{"compound": "polar orthorhombic (Pca21) Hf0.5Zr0.5O2 with Y on 6.25% of the cation sites and H on 3.12% of the anion sites", "system": "stress-free, one quasi-random Hf15Zr15Y2O62H2 cell, single domain, axis 1 the long one and 3 along the polarization as counted from fluorite", "method": "DFT-PBEsol", "remark": "not checked against measurements", "stiffness coefficient C44 [GPa]": 83, "stiffness coefficient C55 [GPa]": 81, "stiffness coefficient C66 [GPa]": 117}
{"compound": "reaction NiCp(NO)(g) + Al(CH3)3(g) → NiAl(s) + CpH(g) + CO(g) + 1/2 N2(g) + 2 CH4(g)", "method": "CCSD(T) with measured sublimation enthalpies and rev-vdW-DF2's formation energy of the solid", "298 K reaction enthalpy [eV]": -3.56}
{"compound": "hydrolysis of the Ge-Ge bond in GeH2(GeH3)-GeH3 (a cluster model of germanium) in aqueous solution", "system": "direct mechanism in pure water, no adduct, 2 extra explicit H2O", "method": "PBE0-D3(BJ)/SMD//B3LYP-D4", "remark": "this method missed its lab check", "Gibbs free energy of the reactant complex relative to the separated reactants at 25 °C [kJ/mol]": 18.8, "Gibbs free energy of TS1 (Ge–O formation, Ge–Ge cleavage and H transfer) relative to the separated reactants at 25 °C [kJ/mol]": 174.6, "Gibbs energy with respect to the infinitely separated reactants of the intermediate with the bond cleaved and a new group attached to the centre at 25 °C [kJ/mol]": 163.8, "ΔG(separated reactants → product complex) at 25 °C [kJ/mol]": 49.7}
{"compound": "InGaZnO4 quenched into the amorphous state at 270 K ps⁻¹", "system": "O atom (bonded to 1 In, 1 Ga and 1 Zn; 3.74 Å from the defect) at interstitial H (charge +1; as a hydroxyl; nearest metals Zn at 2.6 Å, In at 2.6 Å, In at 2.7 Å, Zn at 2.9 Å and Ga at 3.2 Å)", "method": "HSE06 on r²SCAN geometries", "remark": "such values missed their lab check; a learned potential made the glass; includes a lasting rearrangement of the glass", "C_Q(¹⁷O) [MHz]": 4.81}
{"compound": "m-zirconia", "system": "Si substitutional on Zr neighboring a Ti substitutional on Zr (SiZr–TiZr), charge +1, spin 1/2, about C1 symmetry, nucleus: O with 3 Zr at 2.03 to 2.21 Å, 2.79 Å from the atom with the most spin", "method": "PBEsol on HSE06 geometries", "remark": "a lower, rearranged state exists", "isotropic ¹⁷O hyperfine constant A_iso [MHz]": -3.52, "anisotropic part b of the ¹⁷O hyperfine interaction (A∥ = a_iso + 2b) [MHz]": -5.91, "oxygen-17 quadrupole coupling constant (QCC) [MHz]": -0.50, "Voronoi spin population of the atom [electrons]": 0.038}
{"compound": "amorphous InGaZnO_x (In/Ga/Zn molar ratio 3/1/1)", "system": "In atom (bonded to 5 O at 2.10 to 2.26 Å), undefected host, quenched structure no. 6", "method": "HSE06 on r²SCAN geometries", "remark": "such values missed their lab check, which had only other elements; a learned potential made the glass", "¹¹⁵In nuclear quadrupole coupling constant (C_Q) [MHz]": 319}
{"compound": "amorphous InGaZnO_x (In/Ga/Zn molar ratio 1/1/2)", "system": "O atom (bonded to 2 Ga and 1 Zn; 3.11 Å from the defect) at interstitial H (charge -1; as H on metal; nearest metals Zn at 1.6 Å, Ga at 1.7 Å, Ga at 3.5 Å, In at 3.5 Å and In at 3.6 Å)", "method": "HSE06 on r²SCAN geometries", "remark": "such values missed their lab check; a learned potential made the glass; usually not the lowest form at this charge", "C_Q(¹⁷O) [MHz]": 5.53}
{"compound": "amorphous InZnO_x (In/Zn = 5/1)", "system": "O atom (bonded to 3 In and 1 Zn; 2.76 Å from the defect) at interstitial H (charge +1; as a hydroxyl; nearest metals Zn at 2.4 Å, In at 2.6 Å, In at 2.7 Å, In at 2.8 Å and Zn at 2.8 Å)", "method": "DFT-r2SCAN", "remark": "such values missed their lab check; a learned potential made the glass", "C_Q(¹⁷O) [MHz]": 3.08, "EFG asymmetry parameter η": 0.10}
{"compound": "SiIN(CH3)2* dissociation into N(CH3)2* + SiI* on the silicon-terminated (210) surface of HfSi (b < c < a setting)", "method": "RPBE//rev-vdW-DF2", "remark": "not checked against measurements", "reaction energy E_rxn, non-interacting separate adsorbates [eV]": 0.23}
{"compound": "amorphous InGaO_x (In/Ga = 1/2)", "system": "H atom (neighbours Ga at 1.53 Å (which has 3 O); nearest O at 2.24 and 2.69 Å) at an O vacancy holding one H (charge -1; as H on metal; the missing O was bonded to 3 Ga; nearest metals Ga at 1.6 Å, In at 2.2 Å, Ga at 2.3 Å, Ga at 2.9 Å and Ga at 3.4 Å)", "method": "HSE06 on r²SCAN geometries", "remark": "such values missed their lab check, which had only other elements; a learned potential made the glass; metals trap two of the electrons, and in HSE06 such forms are almost never as stable as charge +1", "NQCC C_Q for ²H [MHz]": 0.083, "EFG asymmetry parameter η": 0.06}
{"compound": "(0001)-oriented β-Si3N4 with 6.0 NH2 and 6.0 NH surface species per nm²", "system": "band of the symmetric N-H stretch of hydrogen-bonded NH2 bonded to Si (one mode per cell) at the reacting site after the step N-H* + Si(nPr)(OMe)3 → N-Si(nPr)(OMe)2* + MeOH, cell area 1.5 nm²", "method": "DFT-PBEsol", "remark": "the product may have lower forms", "⟨d⟩ of the stretching bonds [Å]": 1.026}
{"compound": "m-HfO2(010) with TiN(001) top and bottom electrodes", "system": "Ti atom (bonded to 1 C at 1.95 Å and 5 N at 2.08 to 2.21 Å; bonded to the added C; in the electrode's outer plane) at interstitial C (2.1 Å into the monoclinic HfO2(010) from the electrode's outer plane) in a stack", "method": "LAK ΔSCF on r²SCAN geometries", "remark": "atoms' shifts narrowly missed their lab check; one small model of the interface; the stack has a lower, rebuilt form; includes a wider rearrangement of the stack; atoms move off their sites", "Ti 2p3/2 CEBE (zero at EF, scale calibrated to one measured line) [eV]": 455.29, "Ti 2p core-level shift relative to the mean binding energy inside the defect-free electrode [eV]": 0.32}